r2SCAN run on Ga3AlPAs3 (Pmm2) finished: harmonic average of the effective mass of holes over crystal directions = 0.195 m_e